How well do first-principles methods describe Ag2In2SiS6 (Cc)?

Band gap
- measured: 2.0 eV (monoclinic)
- calculated, an optimally tuned hybrid with spin-orbit coupling: 2.49 eV
- calculated, DD-r²SCANH with spin-orbit coupling: 2.54 eV
- calculated, GW (G0W0 from r²SCAN): 2.33 eV
- calculated, r2SCAN: 1.45 eV
- calculated, HSE06: 2.09 eV
- calculated, r²SCAN+rVV10: 1.38 eV

Density
- measured: 4.443 g/cm³ (monoclinic, X-ray density)
- calculated, r2SCAN: 4.34 g/cm³
- calculated, r²SCAN+rVV10: 4.46 g/cm³